Calculated properties

zirconium(IV) silicate (I41/amd, no. 141) was studied in r²SCAN+rVV10, where its density equals 4.66 g/cm3, its energy relative to competing phases equals -52 meV per atom and its cohesive energy equals 7.15 eV/atom. Experimentally, it has a density of 4.7 g/cm³ (zircon, mineral).
Within r²SCAN, the (10-14) facet of OSc2Sr (R-3m, no. 166) is found to have a γ_surf of 0.48 J/m^2.
Within a hydrogen-like model (on r²SCAN's band mass), interstitial Li in MgZnS2 (P-4m2) (remark: a hydrogen-like estimate) is found to have a donor ionization energy ΔE_D from the conduction band edge of 0.06 eV and a deepest defect level measured from the nearest band edge of 0.06 eV.
Within r²SCAN, BaMoO6Si (Fddd, no. 70) is found to have a depth of the electron polaron state below the conduction band minimum of 1.97 eV, a stabilization energy due to electron self-trapping of 0.86 eV and a self-trapping energy of a metal- or metalloid-centered electron polaron of 0.86 eV.
The (1 1 0) facet of AgCdInSe3 (I-42d, no. 122) was studied in r²SCAN+rVV10, where its γ_surf equals 0.46 J/m^2.
Within HSE06, Cs2I6Ta (Fm-3m, no. 225) is found to have a calculated E_gap of 1.00 eV.
Within r²SCAN, a neutral N vacancy in Hf4MoC3N2 (R-3m) (N-rich) is found to have an E_form of 3.43 eV.
Within r²SCAN, the (1 -1 0) facet of Al6CrLu17O36 (P1, no. 1) (remark: may be polar) is found to have a γ_surf of 1.70 J/m^2.
Within r²SCAN, the (10-10) facet of Mg2OSc6 (P-3m1, no. 164) (remark: on (10−10), nearest to Mg and Sc) is found to have an E_FS(H2 dissociation, adjacent fragments, r²SCAN) of -1.93 eV.
Within r²SCAN, V4Ni5 (I4/mmm) is found to have a modulus of elasticity in shear of 73 GPa and an E of 195 GPa.
chalcopyrite zinc silicon diphosphide (I-42d, no. 122) was studied in HSE06 with spin-orbit coupling, where its difference between the direct and fundamental band gaps (HSE06+SOC) equals 0.00 eV and its E_g(HSE06) − E_g(HSE06+SOC) equals 0.01 eV.
Within r²SCAN, CaCs2I4 (I4/mmm, no. 139) is found to have a total magnetic moment per atom of 0.00 Bohr magnetons per atom.